Computed values

At the r2SCAN+rVV10 with HSE06 band edges level, V(110) on Ta2O5(110) (B-type pentoxide structure) shows a Schottky barrier to the conduction band of 0.709 eV.
According to r2SCAN+rVV10 with HSE06 band edges, Ir(001) on MgCO3(10−14) (calcite structure) has a Schottky barrier to the conduction band of 3.22 eV.
According to r2SCAN+rVV10 with HSE06 band edges, a Rh(001)/HfO$_{2}$(101) (tetragonal zirconia type) stack has a Schottky barrier to the conduction band of 2.88 eV.
According to r2SCAN+rVV10 with HSE06 band edges, tetragonal TiAl(101) on a cubic BAs(111)A substrate, fit 3 (remark: this method failed a lab check: a barrier's change between two metals on one substrate) has a Schottky barrier to the conduction band of 1.09 eV and a Schottky barrier to the valence band of 0.663 eV.